{"compound": "hydroxylated α-cristobalite SiO2(101) (single silanols, 4.9 OH/nm²)", "system": "band of the O-H stretch of weakly hydrogen-bonded OH bonded to Hf and Si (mixed with the O-H stretch of hydrogen-bonded OH bonded to Si; one mode per cell) at the reacting site after the step O-HfCl3* + glycol → O-HfCl2(OCH2CH2OH)* + HCl (earlier: HfCl4 binds at O-H and loses Cl as HCl), 1.6 nm² cell", "method": "PBEsol", "remark": "not checked against measurements; another conformer than in r2SCAN+rVV10; the product may have lower forms; rough, from few k-points", "infrared intensity per cell, sum of the two in-plane polarizations [km/mol]": 100}